Simulation summary

Compound; Space group; System; Functional; Remark; Result
diamond cubic Si; Fd-3m; interstitial Zn, charge +1, spin 1/2, about Td symmetry, nucleus: Si with 4 Si at 2.35 to 2.36 Å, 4.54 Å from the atom with the most spin, mean of 12 alike; r2SCAN on HSE06 geometries; "probably depends on the cell's size; the isotropic part lacks core polarization"; "isotropic HFCC of ²⁹Si -2.96 MHz; silicon-29 dipolar hyperfine coupling constant (A∥ − A_iso)/2 -1.00 MHz"
gas-phase dissociative electron attachment e⁻ + n-C4H10 → nBu⁻ + H; -; parent molecule: butane; r2SCAN-D4//ωB97X-D3(BJ); not checked against measurements; thermochemical threshold at 0 K 4.25 eV
Mg_Si in NiSi2(111) (Si-terminated, top-plane site); -; -; rev-vdW-DF2; this method missed its lab check on pure metals; "Mg_Si defect formation energy with chemical potentials from solid Mg and solid Si -0.50 eV; energy of the impurity at this site relative to the same kind of site 4.6 Å deep (negative means more stable here) -0.12 eV"
Os_Pt in free-standing monolayer 1T-PtSe2; -; -; rev-vdW-DF2; such values missed their lab check; "E(−/2−) - E_VBM 1.83 eV; E_CBM - E(−/2−) -0.53 eV; ε(-1/-2) − E_vac -4.03 eV"